Calculated properties

Within r²SCAN, AuCr4V5 (space group P4/mmm, #123) is found to have an imaginary dielectric function ε_2 (interband only) at 3 eV of 28 and an imaginary dielectric function ε_2 (interband only) at 5 eV of 8.7. Y2Zn2Al (space group Cmmm) was studied in r²SCAN, where its imaginary dielectric function ε_2 (interband only) at 0.5 eV equals 66, its imaginary dielectric function ε_2 (interband only) at 0.75 eV equals 39, its imaginary dielectric function ε_2 (interband only) at 1 eV equals 22, its imaginary dielectric function ε_2 (interband only) at 1.25 eV equals 16, its imaginary dielectric function ε_2 (interband only) at 1.5 eV equals 18 and its imaginary dielectric function ε_2 (interband only) at 2 eV equals 12. La6P2SiTe3 (space group C2/m, #12) was studied in r2SCAN+rVV10, where its imaginary dielectric function ε_2 (interband only) at 3 eV equals 7.6 and its imaginary dielectric function ε_2 (interband only) at 5 eV equals 8.4. CaGa6Zn6 (space group Immm, #71) was studied in r²SCAN, where its imaginary dielectric function ε_2 (interband only) at 0.5 eV equals 174, its imaginary dielectric function ε_2 (interband only) at 0.75 eV equals 135, its imaginary dielectric function ε_2 (interband only) at 1 eV equals 106, its imaginary dielectric function ε_2 (interband only) at 1.25 eV equals 69, its imaginary dielectric function ε_2 (interband only) at 1.5 eV equals 48 and its imaginary dielectric function ε_2 (interband only) at 2 eV equals 30. Within r2SCAN+rVV10, Bi2GaSn (space group P4/mmm, #123) is found to have an imaginary dielectric function ε_2 (interband only) at 3 eV of 14 and an imaginary dielectric function ε_2 (interband only) at 5 eV of 2.2. CaRuSn2 (space group Cmcm, #63) was studied in r²SCAN, where its imaginary dielectric function ε_2 (interband only) at 0.5 eV equals 46, its imaginary dielectric function ε_2 (interband only) at 0.75 eV equals 26, its imaginary dielectric function ε_2 (interband only) at 1 eV equals 20, its imaginary dielectric function ε_2 (interband only) at 1.25 eV equals 20, its imaginary dielectric function ε_2 (interband only) at 1.5 eV equals 17 and its imaginary dielectric function ε_2 (interband only) at 2 eV equals 13. CSe3Y4 (space group Cmmm, #65) was studied in r²SCAN, where its imaginary dielectric function ε_2 (interband only) at 3 eV equals 3.9 and its imaginary dielectric function ε_2 (interband only) at 5 eV equals 7.7. CuSe4Y5 (space group C2/m, #12) was studied in r²SCAN, where its imaginary dielectric function ε_2 (interband only) at 3 eV equals 3.5 and its imaginary dielectric function ε_2 (interband only) at 5 eV equals 6.0. Within r²SCAN, Sc2Hf2Sn2C (space group I4/mmm) is found to have an imaginary dielectric function ε_2 (interband only) at 0.5 eV of 23, an imaginary dielectric function ε_2 (interband only) at 0.75 eV of 13, an imaginary dielectric function ε_2 (interband only) at 1 eV of 18, an imaginary dielectric function ε_2 (interband only) at 1.25 eV of 21, an imaginary dielectric function ε_2 (interband only) at 1.5 eV of 19 and an imaginary dielectric function ε_2 (interband only) at 2 eV of 15. Within r²SCAN, YRhIn4 (space group Cmcm) is found to have an imaginary dielectric function ε_2 (interband only) at 0.5 eV of 57, an imaginary dielectric function ε_2 (interband only) at 0.75 eV of 40, an imaginary dielectric function ε_2 (interband only) at 1 eV of 31, an imaginary dielectric function ε_2 (interband only) at 1.25 eV of 31, an imaginary dielectric function ε_2 (interband only) at 1.5 eV of 29 and an imaginary dielectric function ε_2 (interband only) at 2 eV of 23. BiMg3 (space group P63/mmc, #194) was studied in r²SCAN, where its imaginary dielectric function ε_2 (interband only) at 3 eV equals 15 and its imaginary dielectric function ε_2 (interband only) at 5 eV equals 2.3. Within r²SCAN, IrPdZn5 (space group P4/mmm, #123) is found to have an imaginary dielectric function ε_2 (interband only) at 3 eV of 9.5 and an imaginary dielectric function ε_2 (interband only) at 5 eV of 6.4. Within r²SCAN, PaPt2Ru (space group P4/mmm, #123) is found to have an imaginary dielectric function ε_2 (interband only) at 0.5 eV of 15, an imaginary dielectric function ε_2 (interband only) at 0.75 eV of 23, an imaginary dielectric function ε_2 (interband only) at 1 eV of 26, an imaginary dielectric function ε_2 (interband only) at 1.25 eV of 24, an imaginary dielectric function ε_2 (interband only) at 1.5 eV of 21 and an imaginary dielectric function ε_2 (interband only) at 2 eV of 17. CHfSbTi (space group P63mc, #186) was studied in r²SCAN, where its imaginary dielectric function ε_2 (interband only) at 0.5 eV equals 48, its imaginary dielectric function ε_2 (interband only) at 0.75 eV equals 34, its imaginary dielectric function ε_2 (interband only) at 1 eV equals 27, its imaginary dielectric function ε_2 (interband only) at 1.25 eV equals 27, its imaginary dielectric function ε_2 (interband only) at 1.5 eV equals 25 and its imaginary dielectric function ε_2 (interband only) at 2 eV equals 20. Mg2NiRhSb2 (space group Ibam, #72) was studied in r²SCAN, where its imaginary dielectric function ε_2 (interband only) at 0.5 eV equals 47, its imaginary dielectric function ε_2 (interband only) at 0.75 eV equals 27, its imaginary dielectric function ε_2 (interband only) at 1 eV equals 22, its imaginary dielectric function ε_2 (interband only) at 1.25 eV equals 16, its imaginary dielectric function ε_2 (interband only) at 1.5 eV equals 9.9 and its imaginary dielectric function ε_2 (interband only) at 2 eV equals 8.4. Cr5Mo3 (space group Cmmm, #65) was studied in r²SCAN, where its imaginary dielectric function ε_2 (interband only) at 3 eV equals 33 and its imaginary dielectric function ε_2 (interband only) at 5 eV equals 14. Ge3Ir4La2Zn (space group P-4m2, #115) was studied in r²SCAN, where its imaginary dielectric function ε_2 (interband only) at 3 eV equals 15 and its imaginary dielectric function ε_2 (interband only) at 5 eV equals 8.5. Within r²SCAN, AsSTb (space group Pnma, #62) is found to have an imaginary dielectric function ε_2 (interband only) at 0.5 eV of 20, an imaginary dielectric function ε_2 (interband only) at 0.75 eV of 22, an imaginary dielectric function ε_2 (interband only) at 1 eV of 20, an imaginary dielectric function ε_2 (interband only) at 1.25 eV of 17, an imaginary dielectric function ε_2 (interband only) at 1.5 eV of 16 and an imaginary dielectric function ε_2 (interband only) at 2 eV of 17. CaYAl4 (space group F-43m) was studied in r²SCAN, where its imaginary dielectric function ε_2 (interband only) at 3 eV equals 14 and its imaginary dielectric function ε_2 (interband only) at 5 eV equals 5.5. C2Hf3Sn2Zr (space group P3m1, #156) was studied in r²SCAN, where its imaginary dielectric function ε_2 (interband only) at 3 eV equals 16 and its imaginary dielectric function ε_2 (interband only) at 5 eV equals 12. Within r²SCAN, MoRuV2 (space group Fm-3m, #225) is found to have an imaginary dielectric function ε_2 (interband only) at 0.5 eV of 89, an imaginary dielectric function ε_2 (interband only) at 0.75 eV of 133, an imaginary dielectric function ε_2 (interband only) at 1 eV of 92, an imaginary dielectric function ε_2 (interband only) at 1.25 eV of 51, an imaginary dielectric function ε_2 (interband only) at 1.5 eV of 37 and an imaginary dielectric function ε_2 (interband only) at 2 eV of 38. Au2CuLa4Sb8 (space group I-42m, #121) was studied in r2SCAN+rVV10, where its imaginary dielectric function ε_2 (interband only) at 0.5 eV equals 24, its imaginary dielectric function ε_2 (interband only) at 0.75 eV equals 27, its imaginary dielectric function ε_2 (interband only) at 1 eV equals 16, its imaginary dielectric function ε_2 (interband only) at 1.25 eV equals 10, its imaginary dielectric function ε_2 (interband only) at 1.5 eV equals 10 and its imaginary dielectric function ε_2 (interband only) at 2 eV equals 13. La4Pd12Sn (space group Im-3m, #229) was studied in r²SCAN, where its imaginary dielectric function ε_2 (interband only) at 3 eV equals 18 and its imaginary dielectric function ε_2 (interband only) at 5 eV equals 9.0. Within r²SCAN, Ag2AlAu2InLi2 (space group P-4m2, #115) is found to have an imaginary dielectric function ε_2 (interband only) at 0.5 eV of 57, an imaginary dielectric function ε_2 (interband only) at 0.75 eV of 53, an imaginary dielectric function ε_2 (interband only) at 1 eV of 24, an imaginary dielectric function ε_2 (interband only) at 1.25 eV of 11, an imaginary dielectric function ε_2 (interband only) at 1.5 eV of 6.3 and an imaginary dielectric function ε_2 (interband only) at 2 eV of 5.4.